{"compound": "NbZr₂TiSi₄", "space_group": "Pm, no. 6", "method": "SevenNet-0 (machine-learned potential)", "remark": "without LO-TO splitting", "highest-frequency Γ mode without LO–TO splitting [cm^-1]": 360}
{"compound": "MoN", "space_group": "P63/mmc", "method": "vdW-DF-cx", "remark": "doubtful: it includes the strain energy of another functional's geometry", "formation enthalpy [eV per atom]": -0.64, "experimental value": "MoN (phase not stated): formation enthalpy = -0.369 eV/atom"}